Simulation summary

Within r²SCAN+rVV10, the reaction Mo(CO)6 → Mo(CO)5* + CO at a full inhibitor layer of 1,2,4-triazole (bound by triazole + OH* → C2H2N3* + H2O; 3.4 per nm²) on non-crystalline SiO2 with 4.1 surface OH groups per square nanometer (1.45 nm² cell) (remark: one patch of a glass that a learned potential made; the slab has a lower form) is found to have a reacting Mo···O separation at the transition state of 2.90 Å and a reacting Mo···C separation at the transition state of 3.66 Å.

Within r²SCAN+rVV10, the reaction [C2H3O2]* + Mo(CO)6 → [C2H3O2]Mo(CO)5* + CO at a full inhibitor layer of acetic acid (bound by AcOH + OH* → C2H3O2* + H2O; 5.4 per nm²), less one molecule per cell, on amorphous Al2O3 with 7.2 OH per nm² (1.11 nm² cell) (remark: one patch of a glass that a learned potential made; the reference layer relaxed to a lower form; the slab has a lower form) is found to have a reacting Mo···O separation at the transition state of 2.61 Å and a reacting Mo···C separation at the transition state of 2.70 Å.